Compound & Symmetry & Case & Functional & Remark & Surface energy [J/m2] & lab value \\
\hline
ordered Sn$_{0.5}$Ge$_{0.5}$Se$_{0.5}$Te$_{0.5}$ & Cm & (010) slab, 4.2 Å thin film & GGA-PBEsol & - & 0.25 & - \\
In$_{2}$GaSb$_{3}$ & Imm2 & (100) slab, 6.8 Å thin film & GGA-PBEsol & - & 0.50 & - \\
RuRhGa2 & Fm-3m & (110) surface, 10.6 Å film & GGA-PBEsol & - & 1.91 & - \\
HgAg$_{3}$ & Pm$\bar{3}$m & (111) slab, 9.4 Å thin film & DFT-LDA & - & 0.99 & - \\
ZnSiBi$_{2}$ & R3m & (11$\bar{2}$0) slab, 9.0 Å thin film & PBE+D4 & doubtful: it includes the strain energy of another functional's geometry & 0.46 & - \\
ordered Ga$_{0.2}$Al$_{0.8}$P & I$\bar{4}$m2 & (100) slab, 7.8 Å thin film & r2SCAN meta-GGA & doubtful: it includes the strain energy of another functional's geometry & 1.01 & - \\
beta-Ga2O3 & C2/m & (100) surface, 6.1 Å film & PW91 & doubtful: it includes the strain energy of another functional's geometry & 0.52 & - \\
AgCuAl$_{2}$ & Pmmm & (110) slab, 8.2 Å thin film & GGA-PBEsol & - & 1.07 & - \\
In$_{3}$PAs$_{2}$ & I$\bar{4}$m2 & (100) slab, 6.4 Å thin film & GGA-PBEsol & - & 0.63 & - \\
ordered MoAs$_{0.5}$P$_{0.5}$ & Pmc2$_{1}$ & (010) slab, 19.2 Å thin film & PET-OMat-S (machine-learned potential) & - & 2.06 & - \\
HfTaC$_{2}$ & R$\bar{3}$m & (11$\bar{2}$0) slab, 8.0 Å thin film & SevenNet-0 (machine-learned potential) & - & 2.95 & - \\
BiS$_{2}$ & C2/m & (001) slab, 22.0 Å thin film & GGA-PBEsol & - & 0.21 & - \\
Cu2O & Pn-3m & (111) surface, 9.8 Å film & GGA-PBEsol & - & 0.91 & - \\
NbMo & Cmmm & (100) slab, 9.7 Å thin film & SevenNet-l3i5 (machine-learned potential) & - & 2.51 & - \\
TiSnS$_{4}$ & Imma & (110) slab, 10.0 Å thin film & MACE-MPA-0 (machine-learned potential) & - & 0.32 & - \\
wurtzite BeTe & - & (11$\bar{2}$0) slab, 16.0 Å thin film & GGA-PBEsol & doubtful: it includes the strain energy of another functional's geometry & 0.48 & - \\
Hf$_{2}$CrN$_{3}$ & P$\bar{3}$m1 & (10$\bar{1}$0) slab, 8.2 Å thin film & MACE-MPA-0 (machine-learned potential) & - & 2.28 & - \\
YPtSb & F-43m & (110) surface, 6.9 Å film & r2SCAN meta-GGA & - & 1.25 & - \\
InAlAsSb & R3m & (11-20) surface, 8.7 Å film & PBE+D3 & doubtful: it includes the strain energy of another functional's geometry & 0.68 & - \\
chalcopyrite AgAlS2 & I-42d & (110) surface, 8.0 Å film & GGA-PBEsol & - & 0.52 & - \\
Ti$_{3}$MoN$_{2}$ & Imm2 & (100) slab, 8.3 Å thin film & GGA-PBEsol & - & 2.13 & - \\
W & Im-3m & (111) surface, 7.4 Å film & MEAM (force field) & - & 4.02 & W (Im-3m): mean surface energy 2.8 J/m² (solid-vapor surface) \\
Cs$_{2}$O & Pnnm & (001) slab, 6.3 Å thin film & PET-MAD-S 1.6 (machine-learned potential) & - & 0.33 & - \\
pyrite-type RuS$_{2}$ & Pa$\bar{3}$ & (001) slab, 8.4 Å thin film & SevenNet-0 (machine-learned potential) & - & 0.49 & - \\
CoCu & R$\bar{3}$m & (11$\bar{2}$0) slab, 6.2 Å thin film & SevenNet-0 (machine-learned potential) & - & 1.92 & - \\
zinc-blende InSb & F$\bar{4}$3m & (110) slab, 14.1 Å thin film & DFT-LDA & doubtful: it includes the strain energy of another functional's geometry & 0.51 & - \\
TiNbRu$_{2}$ & P4/mmm & (110) slab, 4.3 Å thin film & GGA-PBE & doubtful: it includes the strain energy of another functional's geometry & 2.12 & - \\
Ni$_{2}$Cu$_{3}$Al$_{5}$ & P4/mmm & (110) slab, 8.3 Å thin film & SevenNet-0 (machine-learned potential) & - & 0.96 & - \\
2H-AlN & - & (11$\bar{2}$0) slab, 7.8 Å thin film & MEAM (force field) & - & 1.79 & - \\
Bi$_{3}$SbS$_{2}$Te$_{4}$ & Cm & (010) slab, 8.5 Å thin film & DFT-LDA & - & 0.50 & - \\
ZrPtSi & Pnma & (001) slab, 3.8 Å thin film & PW91 & doubtful: it includes the strain energy of another functional's geometry & 2.17 & - \\
B$_{2}$NP & P3m1 & (11$\bar{2}$0) slab, 10.1 Å thin film & GGA-PBE & doubtful: it includes the strain energy of another functional's geometry & -0.24 & - \\